Calculated properties

Q: What does r²SCAN+rVV10 give for high-temperature BaSiO$_3$(001)/tetragonal Cu$_2$ZnSiTe$_4$(110)?
A: The interface separation energy is 0.530 J/m^2, the smallest cross-interface atomic separation is 1.90 angstrom and the interfacial dipole is -1.44 eV.

Task: estimate the HSE06 with r²SCAN's spin-orbit shift result for the PtTeSe/PdSe$_2$ vdW heterojunction.
Answer: computed bandgap of PdSe$_2$ 2.25 eV and computed bandgap of PtTeSe 1.13 eV

Q: What does r²SCAN+rVV10 give for P4/mmm FePt(101) on P63/mmc Mg(0001)?
A: The interface separation energy is 2.72 J/m^2, the smallest cross-interface atomic separation is 2.54 angstrom and the contact potential difference is 0.955 eV.

Q: What does r²SCAN+rVV10 give for cubic Ge(111)/monoclinic SrAl$_4$O$_7$(110)?
A: The interface separation energy is 1.29 J/m^2, the smallest cross-interface atomic separation is 1.88 angstrom and the interfacial dipole is 1.86 eV.

Task: estimate the r²SCAN+rVV10 result for orthorhombic GeS(001)/tetragonal InGaSb$_2$(100) [zincblende (110)].
Answer: interface separation energy 0.357 J/m^2, smallest cross-interface atomic separation 2.57 angstrom and interfacial dipole 0.238 eV

Q: What does r²SCAN+rVV10 give for rhombohedral Bi$_2$Se$_3$(0001)/tetragonal TlInTe$_2$(110)?
A: The interface separation energy is 0.246 J/m^2, the smallest cross-interface atomic separation is 3.47 angstrom and the interfacial dipole is 0.209 eV.

Q: What does r²SCAN+rVV10 give for hexagonal MoTe$_2$(0001)/orthorhombic Rb$_2$PtS$_2$(011)?
A: The interface separation energy is 0.342 J/m^2, the smallest cross-interface atomic separation is 3.64 angstrom and the interfacial dipole is 1.40 eV.

Task: estimate the r²SCAN+rVV10 result for WC-type ZrTe(10$\bar{1}$1)/SiC(110) (F$\bar{4}$3m) (remark: this method failed a lab check: work of separation).
Answer: interface separation energy 2.67 J/m^2

Task: estimate the r²SCAN+rVV10 result for tetragonal Fe$_2$B(001)/t-HfO$_2$(001).
Answer: smallest cross-interface atomic separation 1.41 angstrom and interfacial dipole 0.821 eV

Q: What does r²SCAN+rVV10 with HSE06 band edges give for Fm-3m ZrO2(110) on P21/c Mg3P2O8(011)?
A: The band offset VBM(ZrO$_2$) − VBM(Mg$_3$P$_2$O$_8$) is 1.14 eV and the band offset CBM(ZrO$_2$) − CBM(Mg$_3$P$_2$O$_8$) is -1.11 eV.

Q: What does r²SCAN+rVV10 give for cubic TiN(100)/hexagonal SrAs(10$\bar{1}$0) (remark: this method failed a lab check: work of separation)?
A: The interface separation energy is 0.917 J/m^2.

Q: What does r²SCAN+rVV10 give for cubic CoSi$_2$(111)/α-Li$_2$O(111)?
A: The smallest cross-interface atomic separation is 2.68 angstrom and the interfacial dipole is 1.48 eV.